Computed values

Compound & Symmetry & Theory & Remark & Formation energy from the elements [eV per atom] & experimental value \\
\hline
AgPS$_3$ & Immm & r2SCAN+SOC & - & -0.10 & - \\
Pt$_3$AuAl$_8$ & Pm$\bar{3}$m & PBEsol & - & -0.78 & - \\
Th$_2$NPO & P3m1 & SevenNet-0 (machine-learned potential) & - & -2.37 & - \\
Sc$_2$Al & I4/mmm & LDA & - & -0.33 & - \\
Sc$_2$TiN$_3$ & P$\bar{3}$m1 & RPA@r2SCAN & - & -1.97 & - \\
Mg2SnGeO6 & C2/m & MACE-MPA-0+D3(BJ) (machine-learned potential) & - & -2.23 & - \\
cobalt metaborate & C2/c & r2SCAN & not the ground state & -2.15 & - \\
Tl$_4$SbBi$_3$ & P$\bar{4}$3m & r2SCAN & - & 0.15 & - \\
MnMo$_3$Co$_4$ & I4/mmm & PBEsol & - & 0.01 & - \\
ZrTi$_2$MoGe$_2$ & P4mm & HSE06 & doubtful: it includes the strain energy of another functional's geometry & -0.52 & - \\
yttrium orthoaluminate & R32 & MS1 & - & -3.26 & YAlO3 (perovskite, Pnma): formation enthalpy = -1813.4 kJ/mol, or -3.7589 eV/atom (298 K) \\
TaMnIrAl & F$\bar{4}$3m & HSE06 & - & -0.48 & - \\